Calculated properties

Crystal  Space group  Functional  Result
P2 Pd1 S3 Sc6  C2/m, No. 12  r2SCAN  Sc 3d PDOS at EF (states/eV/Sc atom) 0.71; Pd 4d PDOS at EF (states/eV/Pd atom) 0.098; P 3p PDOS at EF (states/eV/P atom) 0.053; S 3p PDOS at EF (states/eV/S atom) 0.046
Al3 C4 U2  P63/mmc, No. 194  r2SCAN  color coordinate L* 69; CIE a* -4; b* 3; C* 5
Cr3 Mg3 O8  R-3m, No. 166  r²SCAN+U  electronic density of states at the Fermi level N(EF) 0.12 per eV per atom
Cr1 Ni12 Si3  P4/mmm, No. 123  r2SCAN  electronic density of states at the Fermi level N(EF) 0.57 per eV per atom
Ag4 Mn3 O8  R32, No. 155  r²SCAN+U shifted to the HSE06 gap  calculated absorption onset energy minus bandgap 0.32 eV; direct optical absorption onset E_onset at 10 μm⁻¹ 2.84 eV; absorption coefficient at 589 nm from direct transitions 0.38 per μm; ideal solar cell efficiency for a 0.5 μm thick absorber with direct absorption only 15.3 %
At1 Cr1 S1  Pmmn, No. 59  r²SCAN+rVV10  in-plane hole effective mass 0.49 m0; hole DOS effective mass 0.82 m0; effective density of states at the valence band edge at 300 K 1.9e+19 cm^-3; VB1–VB2 splitting in the spin channel of the VBM 0.03 eV; absolute VBM↑–VBM↓ separation 0.05 eV
thallium hafnium chloride  Fm-3m, No. 225  r²SCAN+rVV10  mean Bader basin volume V_Bader of Tl 30.4 Å3; mean Bader basin volume V_Bader of Hf 11.2 Å3; mean Bader basin volume V_Bader of Cl 28.4 Å3
K2SnCl4·H2O  Pnma, No. 62  HSE06  calculated minimum direct band gap 4.73 eV; bandgap calculated with spin–orbit coupling (SOC) 4.64 eV; calculated direct gap Eg,dir with spin-orbit coupling included 4.67 eV
Cu1 Mg2 O6 Te1  P1, No. 1  r2SCAN  mh* at 25° from [1−11] 7.0 m0; hole effective mass mh* at 4° from [100] 18 m0; mh* at 16° from [1−1−1] 36 m0
Br6 Mo1 Rb2  Fm-3m, No. 225  r²SCAN+U+rVV10  net spin moment 0.22 μB/atom
Ba2 Cu4 Ge3 Sn1  P-4m2, No. 115  r2SCAN  dNN(Cu–Ge) 2.53 Å; dNN(Cu–Sn) 2.65 Å; dNN(Ba–Cu) 3.36 Å
Ir3 Si1 Y2  R-3m, No. 166  r2SCAN  reflectance at 450 nm 54 %; reflectance at 550 nm 58 %; reflectance at 633 nm 56 %; reflectance at 650 nm 56 %
Al1 Ce1 H2 Ir1  P63/mmc, No. 194  r2SCAN  normalized volume derivative of the magnetic moment, (V/M)(dM/dV) 0.70; B 90.4 GPa
Mg2Pt4Si3  Cmce  r2SCAN  worst-axis ρ0λ 19.1 ×10⁻¹⁶ Ω m²
In1 Nb6 Se5 Te3  P-6, No. 174  r2SCAN  DOS at EF with SOC 0.29 per eV per atom
Bi3 In4 S10  P-1, No. 2  r2SCAN  6s orbital population per Bi atom (occupied states) 1.9; barycentre of the filled part of the Bi 6s band referenced to the valence band edge Ev -10.37 eV; 6p orbital population per Bi atom (occupied states) 2.2; 5s orbital population per In atom (occupied states) 0.9; barycentre of the filled part of the In 5s band referenced to the valence band edge Ev -6.18 eV; 5p orbital population per In atom (occupied states) 1.5